First-principles data

We ran r2SCAN+rVV10 on a (010)-oriented surface of monoclinic NbVO$_5$ [Cm] (5.5 Å film) and found that its surface energy γ is 0.72 J/m^2.
We ran DFT-PBEsol on $\mathrm{Sb_{Ni}}$ in tetragonal NiCr$_2$O$_4$ (nickel chromite) [I4$_1$/amd] (1 in 4) and found that its DOS near E$_F$ (about ±0.4 eV) is 0.431 states/eV per atom, its spin polarization P close to the Fermi level is 96.43 %, its total magnetic moment per cell is 19 μB and its maximum spin magnetic moment on a single atom is 2.772 μB.
When a sheet of Zr3PtSeS7 is calculated with DFT-r2SCAN, the calculated bandgap energy is 0.99 eV.
When Bi substituting for Si (site 2 of 2) in HfSnSi2O8 [I-4m2] (1 in 6) is calculated with DFT-PBEsol, the unit cell dimension a is 6.588 Å, the c lattice constant is 6.155 Å, the average distance from the impurity site to the 4 nearest atoms is 2.049 Å and the relative change in volume per atom is 3.751 %.
We ran PW91 on a (100) film of TiSi (about 10 Å thick) and found that its DOS near E$_F$ (about ±0.2 eV) is 0.564 states/eV per atom.
When IrPtNi2Si4 [Pm] (under -1% of biaxial strain in the (100) plane (on the ordered crystal's own axes)) is calculated with DFT-PBE, the unit cell dimension a is 5.384 Å, the lattice constant b is 3.459 Å and the c lattice constant is 5.816 Å.
When a (100)-oriented surface of monoclinic HfZr$_2$N$_3$ [P2$_1$/m] (5.6 Å film) is calculated with DFT-PBE, the work function φ is 3.76 eV.
We ran DFT (LDA) on a two-dimensional crystal of trigonal SnSSe [P$\bar{3}$m1] (1 layer) (remark: doubtful) and found that its electron affinity (EA) is 5.70 eV.
We ran PET-OMAD-S+D3(BJ) (machine-learned potential) on a two-dimensional crystal of monoclinic HfSn$_2$Se$_6$ [C2/m] (2 layers) and found that its cleavage energy is 0.62 J/m^2.
We ran DFT-PBEsol on LuAl3 [P63/mmc] and found that its E$_f$ is -0.40 eV/atom.
When the (001) surface of FeF2 [P42/mnm] (7.1 Å film) is calculated with DFT-PBEsol (remark: not the ground state), the surface energy γ is 0.54 J/m^2.
When $\mathrm{B_{Be}}$ in hexagonal NaBeSb [P6$_3$/mmc] (under -1.6% of biaxial strain in the (0001) plane, 1 in 8) is calculated with DFT-r2SCAN, the maximum spin magnetic moment on a single atom is 0.253 μB.
We ran SCAN on tetragonal Nb$_3$Mo$_3$N$_4$ [P4mm] and found that its DOS near E$_F$ (about ±0.4 eV) is 0.334 states/eV per atom.
When a (100)-oriented surface of monoclinic Te$_5$Se [P2] (11.6 Å film) is calculated with HSE06@PBE, the electron affinity (EA) is 4.58 eV.
Measurements on bulk Ga2O3 (β, C2/m) find an optical gap of 4.7 eV (single crystal, (100) face, UV transmission). When a (100)-oriented surface of beta-gallium oxide [C2/m] (6.0 Å film) is calculated with PBE0@PBE, the calculated bandgap energy is 4.74 eV.
We ran PET-OMat-S (machine-learned potential) on tetragonal RbKBrI [P4/mmm] and found that its cell volume per atom is 45.3 A^3/atom.
When the (110) surface of CdO [F-43m] (3.6 Å film) is calculated with PBE+D3(BJ), the ionization potential is 5.70 eV.
We ran DFT-r2SCAN on $\mathrm{Va_{Ti}}^{0}$ in trigonal Hf$_2$TiC$_3$ [P$\bar{3}$m1] (24-atom cell) and found that its average outward relaxation of the first-neighbor shell around the defect is 0.093 Å and its largest displacement magnitude among host-lattice atoms is 0.094 Å.
When a freestanding sheet of Mo3ReS8 [Cm, No. 8] (2 monolayers) is calculated with DFT (LDA), the DOS near E$_F$ (about ±0.2 eV) is 0.352 states/eV per atom.
We ran DFT (LDA) on $\mathrm{Ge_{Si}}^{0}$ in monoclinic GeSiN$_2$O [Cc] (30-atom cell) and found that its calculated largest spacing between adjacent energy levels near the Fermi level is 3.801 eV and its calculated highest occupied to lowest unoccupied eigenvalue gap is 3.801 eV.
When a two-dimensional crystal of monoclinic SnMoS$_4$ [Cm] (1 layer) is calculated with PBE+D3(BJ), the cleavage energy is 0.47 J/m^2.
When Sb2STe2 [R3m] is calculated with PBE+D3(BJ), the orientationally averaged effective hole mass (harmonic average) is 0.166 m0.
We ran DFT-PBE on tetragonal In$_2$AlAs$_3$ [I$\bar{4}$m2] and found that its crystallographic density D$_x$ is 4.863 g/cm³, its average nearest-neighbor distance is 2.586 Å and its average bond length from Al to its 4 closest atoms is 2.517 Å.
We ran DFT-PBE on $\mathrm{Va_{Al}}^{0}$ in tetragonal IrPtAl$_2$ [P4/mmm] (32-atom cell) and found that its DOS near E$_F$ (about ±0.4 eV) is 0.231 states/eV per atom.